{"compound": "H|Ge1Si1|Br at +1.5% strain with 20×10¹² holes per cm²", "method": "VASP (PBE, rigid bands)", "Stark-induced change in the band gap [meV]": 2}